Computed values

With transition-state theory on ωB97M-V//r²SCAN+rVV10 with a CCSD(T) cluster correction, we obtain for the reaction SiCl2(g) + H* → SiHCl2* (insertion in a surface bond) at a surface Si atom that is rebonded to a step on hydrogen-covered silicon (001)-2×1 surface containing rebonded SB steps (4.73 nm² supercell) (remark: not checked against measurements) a base-10 logarithm of the rate constant (s⁻¹) at 800 °C, with the adsorbed state as the initial state of 8.4 and a base-10 logarithm of the rate constant (s⁻¹) at 1000 °C, with the adsorbed state as the initial state of 9.0. Calculations on the etch step (*O)3Si(OH) + H2O(g) + NH3(g) → (*O)2Si(OH)2 + *OH + NH3(g) (H2O breaking the Si-O back bond, with NH3 as the proton's relay) on α-cristobalite SiO₂(101) at a single-silanol coverage of 4.9 groups/nm² (cell area 1.63 nm²) with transition-state theory on r²SCAN+rVV10 (remark: this method missed its lab check on barriers; the products lie above the transition state) yield a log10 of the forward rate constant (s⁻¹) at 25 °C, starting from the adsorbed reactant of -5.1, a log10 of the forward rate constant (s⁻¹) at 250 °C, starting from the adsorbed reactant of 1.9 and a log10 of the forward rate constant (s⁻¹) at 600 °C, starting from the adsorbed reactant of 5.5. With transition-state theory on r²SCAN+rVV10, we obtain for the reaction SiH3CH3(g) → SiH2CH3* + H* (dissociative adsorption) at the two atoms of one dimer (bare Ge and bare Ge) on 2×1-reconstructed Si(001), otherwise H-terminated (2.36 nm² supercell) (remark: this method missed its lab check on barriers) a base-10 logarithm of the rate constant (s⁻¹) at 800 °C, with the adsorbed state as the initial state of 9.8 and a base-10 logarithm of the rate constant (s⁻¹) at 1000 °C, with the adsorbed state as the initial state of 10.2.